DFT results

According to DFT (r2SCAN), rhombohedral Pb4Hg3S6Se in R3m (at the lattice parameters of Cd4Hg3S6Se) (remark: doubtful: the gap is so narrow that the bands may be inverted) has a mean electron mass of 0.71 electron masses.
According to DFT (LDA), triclinic Se2S in P1 (-1.2% equibiaxial strain in (001)) has a mean electron mass of 0.43 electron masses.
At the DFT-PBEsol level, monoclinic YAgSe2 in C2/m (-1.5% equibiaxial strain in (100)) shows a mean electron mass of 0.88 electron masses.
According to r2SCAN+D3(BJ), Rn in Fm-3m has a mean electron mass of 0.32 electron masses.
At the DFT (LDA) level, hexagonal YHCl2 in P63/mmc shows a mean electron mass of 0.70 electron masses.
According to optPBE-vdW, monoclinic C10Br8N2 in P21/c (at p = 1 GPa) has a mean electron mass of 2.18 electron masses.
According to TASK, monoclinic H2CdF4 in C2/m has a mean electron mass of 0.60 electron masses.
At the DFT (r2SCAN) level, triclinic C6H17PN2O5 in P-1 shows a mean electron mass of 0.82 electron masses.
At the DFT-PBEsol level, monoclinic digallium triselenide (uniaxial strain ∥ [001]: -2%) shows a mean electron mass of 0.13 electron masses.
At the DFT (r2SCAN) level, monoclinic ordered Cd0.125Hg0.125Zn0.75Te in Cm (+3% [010] uniaxial strain, lateral dimensions fixed) shows a mean electron mass of 0.09 electron masses.
According to hybrid DFT (HSE06), tetragonal ordered CuGa0.5Al0.5S2 in I-4 (uniaxial strain ∥ [110]: +3%) has a mean electron mass of 0.23 electron masses.
According to r2SCAN+D3(BJ), As2S3 in P-1 (-1% biaxial strain in the (001) plane) (remark: doubtful) has a mean electron mass of 0.86 electron masses.